Calculated properties

| Compound | Space group | Case | Method | Remark | Result |
|---|---|---|---|---|---|
| monoclinic HfO2 | P21/c | interstitial H next to interstitial N, charge 0, C1 symmetry | PBEsol at r²SCAN's lattice | - | distance H···O (to the nearest acceptor that the defect's H faces) 1.803 Å; bond length N-H (at the defect) 1.033 Å |
| ZnO | - | substitutional N impurity at the O site complexed with H at an interstitial site, charge state 0, Cs symmetry | RPBE at r²SCAN's lattice | - | distance H···O (to the nearest acceptor that the defect's H faces) 2.296 Å; bond length N-H (at the defect) 1.033 Å |
| InGaZnO4 | P2/m, no. 10 | H at an interstitial site, Ga and Zn ordered in rows, charge +1, C1 but nearly Cs symmetry, atom: the defect's H, with 1 O as neighbours | DFT (r2SCAN) | - | distance H···O (to the nearest acceptor that the O-H faces) 2.1 Å; distance O···O (to the nearest acceptor that the O-H faces) 2.78 Å; angle O-H···O (to the nearest acceptor that the O-H faces) 126 degrees |
| corundum (Al2O3) | - | substitutional N impurity at the O site complexed with H at an interstitial site, charge +1, C1 symmetry, atom: the defect's H, with 1 N as neighbours | DFT (r2SCAN) | - | distance H···O (to the nearest acceptor that the N-H faces) 1.86 Å; distance N···O (to the nearest acceptor that the N-H faces) 2.67 Å; angle N-H···O (to the nearest acceptor that the N-H faces) 134 degrees |
| bixbyite In2O3 | - | vacant In site complexed with H at an interstitial site, charge -2, C1 symmetry, atom: the defect's H, with 1 O as neighbours | DFT (r2SCAN) | - | distance H···O (to the nearest acceptor that the O-H faces) 1.93 Å; distance O···O (to the nearest acceptor that the O-H faces) 2.82 Å; angle O-H···O (to the nearest acceptor that the O-H faces) 148 degrees |
| beta-Ga2O3 | - | substitutional N impurity at the O site complexed with H at an interstitial site, O site with CN = 3, q = 0, Cs defect geometry | PBEsol at r²SCAN's lattice | - | distance H···O (to the nearest acceptor that the defect's H faces) 1.647 Å; bond length N-H (at the defect) 1.048 Å |
| rhombohedral LaAlO3 | R-3c, no. 167 | H at an interstitial site, charge +1, C1 symmetry, atom: the defect's H, with 1 O and 2 La as neighbours | DFT (r2SCAN) | - | distance H···O (to the nearest acceptor that the O-H faces) 1.72 Å; distance O···O (to the nearest acceptor that the O-H faces) 2.58 Å; angle O-H···O (to the nearest acceptor that the O-H faces) 144 degrees |
| bixbyite Y2O3 | - | substitutional Al impurity at the Y site complexed with H at an interstitial site, charge +1, C1 symmetry, atom: the defect's H, with 1 O and 2 Y as neighbours | DFT (r2SCAN) | the structure may be metastable in r2SCAN | distance H···O (to the nearest acceptor that the O-H faces) 1.82 Å; distance O···O (to the nearest acceptor that the O-H faces) 2.78 Å; angle O-H···O (to the nearest acceptor that the O-H faces) 165 degrees |
| alpha-quartz SiO2 | P3221 | interstitial H next to interstitial O, charge +1, C1 symmetry | HSE06 at r²SCAN's lattice | - | distance H···O (to the nearest acceptor that the defect's H faces) 1.621 Å; bond length O-H (at the defect) 0.996 Å |
| baddeleyite (ZrO2) | - | substitutional N impurity at the O site complexed with H at an interstitial site, q = +2, 3-coordinate O site, point group C1 | DFT (r2SCAN) | - | distance H···O (to the nearest acceptor that the defect's H faces) 2.148 Å; bond length N-H (at the defect) 1.021 Å; net spin moment 0 μB |
| anatase TiO2 | I41/amd | F on O's site next to interstitial H, charge +2, C1 but nearly Cs symmetry, atom: the defect's H, with 1 O as neighbours | DFT (r2SCAN) | the defect's name may not fit its relaxed structure | distance H···O (to the nearest acceptor that the O-H faces) 2.13 Å; distance O···O (to the nearest acceptor that the O-H faces) 2.61 Å; angle O-H···O (to the nearest acceptor that the O-H faces) 108 degrees |
| HfZrO4 | Pc | Sr on Hf's site next to interstitial H, polar orthorhombic phase, Hf and Zr in alternate (001) planes, charge -1, C1 symmetry, atom: the defect's H, with 1 O, 1 Zr and 1 Hf as neighbours | DFT (r2SCAN) | - | distance H···O (to the nearest acceptor that the O-H faces) 1.95 Å; distance O···O (to the nearest acceptor that the O-H faces) 2.66 Å; angle O-H···O (to the nearest acceptor that the O-H faces) 127 degrees |
| wurtzite BeO | P63mc | interstitial H, charge +1, C3v symmetry, atom: the defect's H, with 1 O as neighbours | DFT (r2SCAN) | - | distance H···O (to the nearest acceptor that the O-H faces) 2.14 Å; distance O···O (to the nearest acceptor that the O-H faces) 2.88 Å; angle O-H···O (to the nearest acceptor that the O-H faces) 134 degrees |